Computed values

crystal & system & method & remark & total energy relative to the AbA BcB configuration [meV per unit cell] & d$_{int}$ (distance between the layers' facing atomic planes) [Å] \\
\hline
bilayer of H-MoSTe (Te-Mo-S from the bottom) on H-MoSTe (S-Mo-Te from the bottom) midway between AbA BcB and AbA CaC stacking & site letters run upward through the stack, cations lowercase and anions uppercase & optB86b-vdW & not checked against measurements; sensitive to the choice of valence shells & 14.82 & 3.722 \\
bilayer of H-MoSeTe (Se-Mo-Te from the bottom) in AbA AbA stacking & site letters run upward through the stack, cations lowercase and anions uppercase & optB86b-vdW & not checked against measurements; sensitive to the choice of valence shells & 87.24 & 3.945 \\
MoSSe/MoSSe bilayer whose lower layer has its Se side up and upper layer its Se side down (S-Mo-Se then Se-Mo-S from the bottom), stacked midway between AbA BcB and AbA CaC & +2% equibiaxial strain, bottom-up stacking notation, uppercase anions & r2SCAN+rVV10 & not checked against measurements & 14.63 & 3.385 \\